DFT results

We ran LDA on a tellurium atom occupying a chlorine lattice site in Rb2GeCl4Br2 (I4/mmm) (1/16 substitution) (remark: doubtful: it includes the strain energy of another functional's geometry) and found that its substitution energy is 3.06 eV.
We ran PBEsol on a silver atom occupying a nickel lattice site (10-fold site) in CoNi3GeSi3 (Pmm2) (1/12 substitution) and found that its substitution energy is 2.14 eV.
We ran SOGGA on a germanium atom occupying a silicon lattice site (site 2 of 3) in Y2Ir3AuSi4 (C222) (1/12 substitution) (remark: doubtful: it includes the strain energy of another functional's geometry) and found that its substitution energy is 0.74 eV.
We ran HSE06 on Sb substituting for Te (site 1 of 2) in Zn3SSeTe (Pm) (1 in 4) (remark: doubtful: it includes the strain energy of another functional's geometry) and found that its substitution energy is 1.88 eV.